According to r2SCAN meta-GGA, interstitial calcium atom at a 30° Shockley partial dislocation in elemental silicon (Si) [Fd3̄m] (Burgers vector 1/6⟨112⟩, line along ⟨110⟩, glide plane (111), core structure: glide set, with its core atoms paired along the line, one defect per 15.4 Å of line) has a distance between calcium and its closest atom in the bulk, charge +2 of 2.58 angstrom and a Lowdin charge of Ca, bulk defect in charge state +2 of 1.78 e.